V4In2CN in P-3m1, P substituting for N, 1 in 4 | HSE12s (remark: doubtful: the cells may differ in a second way, such as a distortion that only some of them made, so their differences needn't come from the stated change) | density of states N(E) averaged over approximately E_F ± 0.4 eV 0.501 states/eV per atom